Crystal; Space group; Functional; Elastic constant (C11) [GPa]; Elastic constant (C12) [GPa]; Elastic constant (C13) [GPa]; Elastic constant (C33) [GPa]; Elastic constant (C44) [GPa]; Elastic constant (C66) [GPa]
Ca2CuFeO3Se; P4/nmm; r2SCAN meta-GGA; 178; 88.9; 65.4; 145; 49.3; 67.4